Computed values

crystal & space group & method & remark & result \\
\hline
ordered WGe0.5Si1.5 & Amm2, No. 38 & BLYP & - & volume 15 Å³/atom \\
BaSb2 & P6/mmm, No. 191 & PET-MAD-S 1.6 (machine-learned potential) & without LO-TO splitting & top optical phonon 103 cm-1 \\